The reaction O-H* + ZrCl4 → O-ZrCl3* + HCl (first ligand exchange) on α-cristobalite SiO₂(101) with single silanols (one OH per surface Si) at 4.9 per nm² (1.63 nm² cell) was studied in ωB97M-V//r2SCAN+rVV10 (remark: r2SCAN+rVV10 missed its lab check on barriers; a lower path may exist; the saddle may be that of another motion), where its activation barrier (from the adsorbed state) equals 0.62 eV, its transition-state energy (relative to the separated reactants) equals -0.62 eV, its reverse barrier (from an intermediate) equals 0.30 eV and its overall barrier (largest rise from any state to a later one, desorption included) equals 0.65 eV.